Crystal; Symmetry; System; Method; Remark; Isotropic ⁷³Ge hyperfine constant [MHz]; ⁷³Ge axial hyperfine parameter b (defined by A∥ = a + 2b) [MHz]
diamond-cubic germanium; Fd-3m; Cd substitutional, at the measured lattice, charge 0, spin 1, about C3v symmetry, nucleus: Ge with 4 Ge at 2.44 to 2.46 Å, 2.44 Å from the atom with the most spin, mean of 6 alike; DD-PBE0 on HSE06 geometries; "probably depends on the cell's size; sensitive to the k-mesh; the isotropic part lacks core polarization"; -0.10; -0.83